Simulation summary

PBE gives orthorhombic AuCuIn (space group No. 63) ((001) biaxial strain, ε = +1%) an atomic volume of 18 Å³ per atom. optB88-vdW gives ZrNbN2 (space group P-6m2) (-0.5% biaxial strain in the (0001) plane) an atomic volume of 11 Å³ per atom. SevenNet-l3i5 (machine-learned potential) gives NaBiZr2O6 (space group P4/mmm) an atomic volume of 14 Å³ per atom. PBE+D3(BJ) predicts that orthorhombic Ga3AsSb2 (space group No. 44) has an atomic volume of 27 Å³ per atom. SevenNet-0 (machine-learned potential) gives HfZr3O8 (space group Pmm2) an atomic volume of 12 Å³ per atom. PET-OMAD-S (machine-learned potential) predicts that Li2Au (space group R3m) has an atomic volume of 16 Å³ per atom. PBEsol gives rhombohedral LiSbSe2 (space group No. 166) an atomic volume of 22 Å³ per atom. PBEsol predicts that rhombohedral ordered Cd0.5Zn0.5Te (space group No. 160) has an atomic volume of 31 Å³ per atom.